Relaxed structures from a DFT study of gaseous SiF3(iPr-amd); name: (N,N'-diisopropylacetamidinato)trifluorosilane

They can include metastable forms and fragments. An ion may have rearranged or come apart. Learned potentials proposed many of the starting structures.

The neutral form of SiF3(iPr-amd) (8 C, 3 F, 17 H, 2 N and 1 Si atoms, singlet), relaxed in ωB97X-D3(BJ):
31
pbc="F F F"
Si -1.454 0.723 -0.344
F -2.798 0.098 -1.016
F -2.109 1.105 1.072
F -1.3 1.97 -1.341
C -1.705 -2.861 -0.486
C -0.601 -2.06 -1.177
C -0.85 -1.907 -2.679
N -0.448 -0.752 -0.548
C 0.663 -0.236 0.028
C 1.948 -0.973 0.221
N 0.369 0.982 0.37
C 1.161 1.928 1.139
C 0.79 3.345 0.709
C 0.935 1.709 2.637
H -2.671 -2.346 -0.592
H -1.792 -3.864 -0.934
H -1.49 -2.976 0.587
H 0.353 -2.597 -1.037
H -1.787 -1.358 -2.853
H -0.928 -2.894 -3.162
H -0.029 -1.35 -3.157
H 2.337 -1.312 -0.75
H 1.775 -1.864 0.843
H 2.7 -0.339 0.707
H 2.23 1.763 0.91
H 0.95 3.484 -0.37
H -0.272 3.541 0.92
H 1.396 4.083 1.256
H -0.131 1.835 2.878
H 1.235 0.692 2.938
H 1.519 2.431 3.23

The cation of SiF3(iPr-amd) (8 C, 3 F, 17 H, 2 N and 1 Si atoms, charge +1, doublet), relaxed in ωB97X-D3(BJ):
31
pbc="F F F"
Si -1.514 0.793 -0.424
F -2.78 0.106 -1.099
F -2.095 1.157 1.002
F -1.204 1.967 -1.433
C -1.682 -2.788 -0.416
C -0.581 -2.049 -1.186
C -0.889 -1.891 -2.679
N -0.401 -0.719 -0.598
C 0.699 -0.252 -0.008
C 1.986 -0.971 0.191
N 0.36 0.991 0.355
C 1.149 1.933 1.119
C 0.698 3.355 0.8
C 0.962 1.574 2.609
H -2.651 -2.284 -0.531
H -1.767 -3.805 -0.824
H -1.439 -2.867 0.654
H 0.372 -2.584 -1.062
H -1.846 -1.375 -2.834
H -0.958 -2.893 -3.127
H -0.091 -1.338 -3.197
H 2.383 -1.307 -0.778
H 1.82 -1.861 0.819
H 2.728 -0.327 0.678
H 2.209 1.791 0.849
H 0.808 3.579 -0.27
H -0.355 3.502 1.086
H 1.312 4.065 1.37
H -0.096 1.665 2.895
H 1.309 0.553 2.832
H 1.554 2.279 3.21

The anion of SiF3(iPr-amd) (8 C, 3 F, 17 H, 2 N and 1 Si atoms, charge -1, doublet), relaxed in ωB97X-D3(BJ):
31
pbc="F F F"
Si -1.088 0.853 -0.689
F -2.421 0.317 -1.556
F -2.023 1.259 0.604
F -0.94 2.187 -1.626
C -1.688 -2.508 -0.082
C -0.612 -2.058 -1.081
C -1.058 -2.284 -2.528
N -0.214 -0.683 -0.862
C 0.828 -0.324 0.036
C 2.24 -0.796 -0.194
N 0.534 1.036 0.172
C 1.064 1.859 1.227
C 0.68 3.318 0.974
C 0.603 1.403 2.622
H -2.608 -1.922 -0.237
H -1.928 -3.581 -0.194
H -1.338 -2.329 0.947
H 0.284 -2.684 -0.909
H -1.932 -1.656 -2.754
H -1.324 -3.342 -2.699
H -0.25 -2.006 -3.223
H 2.637 -0.396 -1.155
H 2.301 -1.896 -0.232
H 2.906 -0.454 0.616
H 2.174 1.797 1.21
H 1.029 3.641 -0.018
H -0.416 3.428 0.993
H 1.113 3.98 1.744
H -0.493 1.482 2.695
H 0.876 0.347 2.781
H 1.064 2.013 3.421

The neutral form of SiF2(iPr-amd) (8 C, 2 F, 17 H, 2 N and 1 Si atoms, doublet), relaxed in ωB97X-D3(BJ):
30
pbc="F F F"
Si 0.035 1.032 1.446
F 1.109 0.286 2.402
F -1.108 1.375 2.576
C -3.284 0.383 0.204
C -2.255 -0.715 0.483
C -2.514 -1.423 1.812
N -0.9 -0.175 0.465
C -0.023 -0.223 -0.559
C -0.23 -1.001 -1.821
N 0.994 0.528 -0.242
C 2.261 0.686 -0.932
C 2.853 2.042 -0.554
C 3.205 -0.465 -0.574
H -4.304 -0.032 0.187
H -3.234 1.154 0.988
H -3.091 0.867 -0.767
H -2.318 -1.467 -0.323
H -3.52 -1.87 1.821
H -1.773 -2.22 1.978
H -2.442 -0.708 2.645
H -1.159 -0.679 -2.316
H 0.609 -0.863 -2.514
H -0.327 -2.072 -1.589
H 2.082 0.677 -2.024
H 3.034 2.085 0.532
H 2.165 2.859 -0.817
H 3.811 2.205 -1.072
H 2.779 -1.434 -0.877
H 4.179 -0.345 -1.074
H 3.366 -0.49 0.515

The cation of SiF2(iPr-amd) (8 C, 2 F, 17 H, 2 N and 1 Si atoms, charge +1, singlet), relaxed in ωB97X-D3(BJ):
30
pbc="F F F"
Si 0.211 0.679 1.381
F 0.926 -0.005 2.587
F -0.244 2.115 1.786
C -3.317 0.129 0.043
C -2.284 -0.862 0.576
C -2.523 -1.237 2.034
N -0.929 -0.291 0.477
C -0.09 -0.245 -0.573
C -0.289 -0.91 -1.883
N 0.966 0.49 -0.187
C 2.234 0.773 -0.884
C 2.846 2.009 -0.233
C 3.153 -0.444 -0.833
H -4.323 -0.312 0.095
H -3.315 1.051 0.645
H -3.12 0.401 -1.006
H -2.288 -1.777 -0.038
H -3.518 -1.689 2.151
H -1.772 -1.956 2.394
H -2.493 -0.338 2.675
H -1.324 -0.777 -2.225
H 0.409 -0.526 -2.637
H -0.113 -1.991 -1.752
H 1.978 1.008 -1.93
H 3.087 1.811 0.826
H 2.166 2.872 -0.29
H 3.784 2.278 -0.738
H 2.687 -1.325 -1.301
H 4.089 -0.233 -1.37
H 3.405 -0.696 0.21

The anion of SiF2(iPr-amd) (8 C, 2 F, 17 H, 2 N and 1 Si atoms, charge -1, singlet), relaxed in ωB97X-D3(BJ):
30
pbc="F F F"
Si -3.222 -1.215 0.074
F -4.139 0.109 0.548
F -3.224 -1.97 1.573
C -1.183 1.825 1.398
C -1.39 0.315 1.564
C -0.338 -0.337 2.468
N -1.57 -0.388 0.279
C -0.542 -0.412 -0.619
C -0.819 -1.12 -1.94
N 0.596 0.152 -0.365
C 1.681 0.097 -1.323
C 2.439 1.428 -1.274
C 2.621 -1.069 -0.991
H -1.229 2.319 2.385
H -0.213 2.045 0.933
H -1.987 2.241 0.77
H -2.354 0.195 2.08
H -0.369 0.125 3.471
H -0.563 -1.41 2.58
H 0.671 -0.222 2.051
H -0.8 -0.39 -2.766
H -0.045 -1.876 -2.142
H -1.8 -1.609 -1.936
H 1.333 -0.038 -2.367
H 2.819 1.605 -0.254
H 1.765 2.262 -1.528
H 3.292 1.438 -1.977
H 2.088 -2.031 -1.051
H 3.486 -1.107 -1.678
H 2.995 -0.961 0.04
